iron(II) chromate [I4_1md, no. 109] / PBE+U / ΔE_f -1.7 eV atom⁻¹
thallium tetrafluoroaluminate [Cmcm, no. 63] / r²SCAN / ΔE_f -3.2 eV atom⁻¹
ThTaN3 [Pnma] / r2SCAN+rVV10 / ΔE_f -1.8 eV atom⁻¹
U5N6S4 [I4/mmm, no. 139] / r²SCAN / ΔE_f -1.7 eV atom⁻¹
RbCrCl3 [P6_3/mmc, no. 194] / GGA-PBE / ΔE_f -1.4 eV atom⁻¹
copper disulfide [P4_2/mnm, no. 136] / r²SCAN / ΔE_f -0.1 eV atom⁻¹
Pd6PtAl [Fm-3m, no. 225] / GGA-PBE / ΔE_f -0.3 eV atom⁻¹
Fe2Co3IrSi2 [P-4m2, no. 115] / r²SCAN / ΔE_f -0.4 eV atom⁻¹
SrAuGa2Si [I4mm, no. 107] / r²SCAN / ΔE_f -0.5 eV atom⁻¹
K2NiF4-type potassium tetrafluorocobaltate(II) / r²SCAN / ΔE_f -2.7 eV atom⁻¹
W2CoP2 [P-4m2, no. 115] / r²SCAN / ΔE_f -0.3 eV atom⁻¹
MgTiAu2 [Fm-3m, no. 225] / r²SCAN / ΔE_f -0.5 eV atom⁻¹
Li4La3Ge4 [Immm, no. 71] / r²SCAN / ΔE_f -0.8 eV atom⁻¹
HfIr2Sn2Sb [P3m1] / r²SCAN / ΔE_f -0.6 eV atom⁻¹
ThTc2 [P6_3/mmc, no. 194] / r²SCAN / ΔE_f -0.1 eV atom⁻¹
LaAuAl [P-62m, no. 189] / r²SCAN / ΔE_f -0.8 eV atom⁻¹